| Crystal | Symmetry | Case | experimental value | Functional | Result |
|---|---|---|---|---|---|
| AuNb | Cmme, #67 | - | - | r2SCAN | lowest optical-branch frequency at the BZ center (negative for an imaginary mode) 40.93 cm⁻¹ |
| Co2LiSn | Fm-3m | on the lattice of Co2FeSn | - | r2SCAN | lowest optical-branch frequency at the BZ center (negative for an imaginary mode) 193.9 cm⁻¹ |
| Al2Ga3TlP6 | P3m1, #156 | - | - | PBEsol | lowest optical-branch frequency at the BZ center (negative for an imaginary mode) 34.43 cm⁻¹ |
| LaBrClI | Pm, #6 | +2.25% [100]/[010] shear strain | - | r2SCAN | lowest optical-branch frequency at the BZ center (negative for an imaginary mode) 60.06 cm⁻¹ |
| Zr2TiPt3GeSi2 | Imm2 | +2.25% shear strain between [010] and [001] | - | PBEsol | lowest optical-branch frequency at the BZ center (negative for an imaginary mode) 93.86 cm⁻¹; mean clamped-ion dielectric constant 17.36; n_avg (long-wavelength limit, mean over directions) 4.166 |
| MoW4 | Fmmm, #69 | - | - | PET-OMAD-S (machine-learned potential) | lowest optical-branch frequency at the BZ center (negative for an imaginary mode) 73.15 cm⁻¹ |
| Ag2CuCoPb4N2 | I4/mmm, #139 | - | - | r2SCAN | lowest optical-branch frequency at the BZ center (negative for an imaginary mode) -32.56 cm⁻¹ |
| BiSeI | C2/m | - | - | HSE06+D3(BJ) | lowest optical-branch frequency at the BZ center (negative for an imaginary mode) 40.45 cm⁻¹ |
| Ag2La | I4/mmm, #139 | - | - | HSE06 | lowest optical-branch frequency at the BZ center (negative for an imaginary mode) 86.38 cm⁻¹ |
| AlB2-type CrB2 | P6/mmm | +2.25% biaxial strain in the (11-20) plane, other dimensions held | - | HSE06 | lowest optical-branch frequency at the BZ center (negative for an imaginary mode) 390.4 cm⁻¹ |
| Mg2NaRbP2 | P4mm, #99 | - | - | r2SCAN+D4 | lowest optical-branch frequency at the BZ center (negative for an imaginary mode) 85.56 cm⁻¹; mean clamped-ion dielectric constant 5.665; n_avg (long-wavelength limit, mean over directions) 2.380 |
| Zn2SeTe | P3m1, #156 | - | - | PBEsol | lowest optical-branch frequency at the BZ center (negative for an imaginary mode) 43.07 cm⁻¹ |
| InAl3P2Sb2 | Cm | +2.25% shear strain between [010] and [001] | - | SevenNet-0 (machine-learned potential) | lowest optical-branch frequency at the BZ center (negative for an imaginary mode) 50.82 cm⁻¹ |
| SnO2 | Pnma, #62 | lattice fixed to that of TiO2 | unstrained SnO2 (P42/mnm): refractive index = 2 (mean index); unstrained SnO2 (rutile, P42/mnm): electronic permittivity = 3.92 (low temperature) | r2SCAN | lowest optical-branch frequency at the BZ center (negative for an imaginary mode) 82.03 cm⁻¹; mean clamped-ion dielectric constant 3.791; n_avg (long-wavelength limit, mean over directions) 1.947 |
| Ag2Cu3Ni | P-3m1, #164 | under uniaxial strain of -1% in the [0001] direction | - | r2SCAN | lowest optical-branch frequency at the BZ center (negative for an imaginary mode) 50.19 cm⁻¹ |
| Pb2SeTe | Pmm2 | +2.4% uniaxial strain along [010] | - | PET-MAD-S 1.6 (machine-learned potential) | lowest optical-branch frequency at the BZ center (negative for an imaginary mode) -58.00 cm⁻¹ |
| ThCr2Si2-type Ni2LaAs2 | - | +1.5% equibiaxial strain in (001) | - | HSE06 | lowest optical-branch frequency at the BZ center (negative for an imaginary mode) 23.67 cm⁻¹ |
| SnHg4Se5 | I-4 | on the lattice of SnCd4Se5 | - | HSE06 | lowest optical-branch frequency at the BZ center (negative for an imaginary mode) 19.62 cm⁻¹ |
| Mg4BaGe2Si | P4/mmm, #123 | - | - | PET-MAD-S 1.6 (machine-learned potential) | lowest optical-branch frequency at the BZ center (negative for an imaginary mode) 79.02 cm⁻¹ |
| Sc2Mg3O6 | R3m, #160 | - | - | r2SCAN | lowest optical-branch frequency at the BZ center (negative for an imaginary mode) 83.16 cm⁻¹; mean clamped-ion dielectric constant 3.408; n_avg (long-wavelength limit, mean over directions) 1.846; signed birefringence (nε − nω) -0.062 |
| Zn7S4Te3 | R3m, #160 | - | - | PBEsol | lowest optical-branch frequency at the BZ center (negative for an imaginary mode) 26.88 cm⁻¹; directionally averaged lattice thermal conductivity κL at 300 K 7.022 W/m-K; lattice contribution to the thermal conductivity normal to the c axis at 300 K 7.795 W/m-K; lattice thermal conductivity κL along c at 300 K 5.478 W/m-K; orientation-averaged phonon thermal conductivity at 300 K for isotopically pure material 7.229 W/m-K |
| MgBiSbF12 | P1 | +3% biaxial strain in the (001) plane, other dimensions held | - | HSE06+D3(BJ) | lowest optical-branch frequency at the BZ center (negative for an imaginary mode) 62.48 cm⁻¹ |
| Ni4Ir | I4/m, #87 | - | - | PET-OMat-S (machine-learned potential) | lowest optical-branch frequency at the BZ center (negative for an imaginary mode) 164.0 cm⁻¹ |
| AlZn2MgCa | I-4m2, #119 | -1.5% equibiaxial strain in (001) | - | SOGGA | lowest optical-branch frequency at the BZ center (negative for an imaginary mode) 108.1 cm⁻¹ |